First-principles data

crystal, symmetry, theory, Debye temperature (elastic) [K]
Cd₂SnSiP₄, #82, PBEsol, 323.3
Sc6CuAuAl4, I4/mmm, r2SCAN, 379.4
AgInTeSe, I212121, SOGGA, 164.0
CaMgNi₂In₄, #38, PBEsol, 267.7
Na₂ZrTeO₆, #148, PBEsol, 552.8
Rh2PtIn, I4/mmm, PBEsol, 325.8
Ca3PClIBr, Pmmm, PET-OMAD-S (machine-learned potential), 295.4
Cs₂Ni₃Te₄, #69, PBEsol, 134.8
VIrRhCo, #10, PBEsol, 532.2
Cu₅Pt₃Ni₆, #8, EAM (force field), 322.1
BaCaZn, #12, PBEsol, 135.1
Sn6Se3S2, C2/m, PET-OMAD-S (machine-learned potential), 170.4
Nb2NiSi2, C2/m, r2SCAN, 599.5
Ag2In2SSe3, C2, r2SCAN, 177.7
IrPdPtAgO₆, #146, SevenNet-0 (machine-learned potential), 240.6
LuScTa₂O₈, #3, r2SCAN, 427.7
CdPbAsSb, #8, r2SCAN, 160.6
NbV3O10, Pm, PET-OMAD-S+D3(BJ) (machine-learned potential), 457.3
InSn₃Bi, #11, PBEsol, 128.1
CrMn₂Si, #123, r2SCAN, 669.5
TaMo5Pt10, Immm, EAM (force field), 181.4
ZnCdSi₂As₄, #82, SevenNet-l3i5 (machine-learned potential), 252.3
Pt₃Ir₂Co, #65, MACE-MPA-0 (machine-learned potential), 340.6
BaCaO2, P4/mmm, PBEsol, 399.9